{"compound": "S1 Se1 W1", "space_group": "Pm", "system": "(001) biaxial strain, ε = -3.6%", "method": "r2SCAN+D3(BJ)-ATM", "lowest q = 0 optical phonon frequency ν_opt (minus sign if imaginary) [1/cm]": 22.11}
{"compound": "Ge1 O6 Si2", "space_group": "C222", "system": "ε_[001] = -0.75%, uniaxial", "method": "PET-OMAD-S (machine-learned potential)", "cell volume per atom [Å³/atom]": 14.6}